{"compound": "MgCoRuO6", "space_group": "P-31c", "system": "99Ru Mössbauer spectrum", "method": "DFT (r2SCAN)", "δIS (Ru, rel. to Ru metal) [mm/s]": 0.39, "Mössbauer quadrupole coupling of ruthenium [mm/s]": 0.33, "Vzz(Ru) [×10²¹ V/m²]": 4.22, "(Vxx − Vyy)/Vzz at the Ru site": 0.00}
{"compound": "Mo3Ru intermetallic", "space_group": "Pm-3n", "system": "99Ru Mössbauer spectroscopy", "method": "DFT (r2SCAN)", "δIS (Ru, rel. to Ru metal) [mm/s]": 0.16, "Mössbauer quadrupole coupling of ruthenium [mm/s]": 0.00}
{"compound": "Hf3CoRu2 intermetallic", "space_group": "P4/mmm", "system": "99Ru Mössbauer spectroscopy", "method": "DFT (r2SCAN)", "δIS (Ru, rel. to Ru metal) [mm/s]": -0.05, "Mössbauer quadrupole coupling of ruthenium [mm/s]": 0.06, "Vzz(Ru) [×10²¹ V/m²]": 0.75, "(Vxx − Vyy)/Vzz at the Ru site": 0.00}
{"compound": "Nb6RuIn intermetallic", "space_group": "Pm-3", "system": "99Ru Mössbauer spectroscopy", "method": "DFT (r2SCAN)", "δIS (Ru, rel. to Ru metal) [mm/s]": 0.13, "Mössbauer quadrupole coupling of ruthenium [mm/s]": 0.00}